Relaxed structures from a DFT study of the recoil ejection of Al from the surface of initially bare Al(111), then modified (added O: 4.8 per nm²)

They can include metastable forms, forms that only their symmetry keeps from distorting, and reference structures, such as a clean host or a free molecule. Many lattices were held, and may come from another functional. Learned potentials proposed many of the starting structures, and made any amorphous part.

A slab (60 Al and 4 O atoms), relaxed in r2SCAN with the first 24 atoms held:
64
Lattice="9.7696 0 0 -4.8848 8.4608 0 0 0 24.1" pbc="T T F"
Al 3.256 0 2
Al 8.141 0 2
Al 0.814 1.41 2
Al 5.699 1.41 2
Al -1.628 2.82 2
Al 3.256 2.82 2
Al 0.814 4.23 2
Al 5.699 4.23 2
Al -1.628 5.641 2
Al 3.256 5.641 2
Al -4.071 7.051 2
Al 0.814 7.051 2
Al 1.628 0 4.303
Al 6.513 0 4.303
Al -0.814 1.41 4.303
Al 4.071 1.41 4.303
Al 1.628 2.82 4.303
Al 6.513 2.82 4.303
Al -0.814 4.23 4.303
Al 4.071 4.23 4.303
Al -3.256 5.641 4.303
Al 1.628 5.641 4.303
Al -0.814 7.051 4.303
Al 4.071 7.051 4.303
Al 4.868 0 6.666
Al 2.449 1.399 6.66
Al 7.311 1.402 6.677
Al -0.024 2.813 6.658
Al 4.878 2.814 6.699
Al 2.428 4.206 6.661
Al 7.311 4.231 6.706
Al -0.028 5.629 6.683
Al 4.901 5.618 6.671
Al -2.453 7.033 6.693
Al 2.423 7.031 6.659
Al 4.885 8.438 6.666
Al 0.824 1.409 8.989
Al 5.698 1.401 9.027
Al -1.622 2.812 9.031
Al 3.247 2.812 9.016
Al 0.787 4.214 9.037
Al 3.234 5.634 8.999
Al 3.243 8.457 8.997
Al 5.68 4.223 9.075
Al -1.658 5.633 9.086
Al 5.697 7.043 9.083
Al 0.78 7.068 9.052
Al -1.618 8.451 9.055
Al -0.738 1.327 11.347
Al 1.606 5.656 11.32
Al 1.671 0.076 11.355
Al 6.563 0.057 11.384
Al 4.142 1.523 11.396
Al 1.669 2.791 11.355
Al 6.542 2.76 11.373
Al 3.985 4.226 11.4
Al 4.001 7.078 11.373
Al -0.732 4.106 11.51
Al -3.255 5.654 11.586
Al -0.716 7.223 11.567
O 7.347 4.186 12.197
O -0.017 5.651 12.163
O 4.831 5.654 12.2
O -2.419 7.115 12.208
